Calculations on rhombohedral Y2AsBr2 in R-3m with vdW-DF3-opt2 yield a density of 5.00 g/cm³, a ΔE vs. competing phases of -75 meV per atom and an electronic density of states at the Fermi level N(EF) of 0.27 per eV per atom.